{"formula": "AgPdH3", "sg": "P63/mmc", "xc": "HSE", "calculated band gap [eV]": 0.00}
{"formula": "ZrTiHfS6", "sg": "Cm", "xc": "MACE-MPA-0+D3(BJ) (machine-learned potential)", "shear modulus (Hill average) [GPa]": 25.59, "Young's modulus (Hill average) [GPa]": 64.45, "Poisson's ratio (Hill average)": 0.260}